crystal & symmetry & case & functional & remark & result \\
\hline
a single H adatom on Os(0001) & - & - & transition-state theory on PBEsol with r2SCAN+rVV10's prefactor & the same calculation in r2SCAN+rVV10 missed its lab check on barriers; only a scale, as the barrier is under 3 kT & adatom hop rate per path along the easy diffusion direction at 250 °C 1.2e+12 s⁻¹; adatom hop rate per path along the easy diffusion direction at 400 °C 2.1e+12 s⁻¹ \\
beta-silicon nitride & - & P$_{i}$, q = +2, S = 1/2, no electron-phonon scattering, defect density 1e20 cm⁻³, orientational average & HSE06 (partly with r2SCAN force constants) + T-matrix and Boltzmann transport & the same calculation in r2SCAN missed its lab check on dopants that give free carriers; the defect's scattering is probably a little low; leaves out scattering by the defect's spin or reorientation; this method makes the pure crystal's conductivity far too high & lattice thermal conductivity at 300 K with defect scattering from force-constant changes only (defect mass neglected) 125 W m-1 K-1 \\
am-SiO$_{2}$ with a surface OH concentration of 4.1 per nm² & - & Al atom (in C4H10AlO; bonded to O and C, and to 2 O of the surface) of the adsorbed product of the step O-H* + AlMe2(OiPr) → O-AlMe(OiPr)* + CH4, adsorbate coverage of 0.69 per nm² & HSE06 ΔSCF on r2SCAN+rVV10 geometries & not checked against measurements; one small patch, and a learned potential made the glass; the surface is metastable, as it has a lower form; the product may have lower forms & ΔE$_{b}$(Al 2p3/2) relative to the Al site with bonds to O and 2 C in an isolated Me2Al(OiPr) molecule 0.17 eV \\
ScAl & Pm-3m, No. 221 & scandium atoms randomly occupying aluminum lattice sites, starting from ferromagnetic order, with defects on 12% of aluminum positions, or 6.1 out of 100 sites in the crystal & DFT (PBEsol) & relaxed without spin & shortest Al–Al distance 3.06 Å; minimum Al–Sc nearest-neighbor distance 2.79 Å; shortest Sc–Sc distance 2.88 Å \\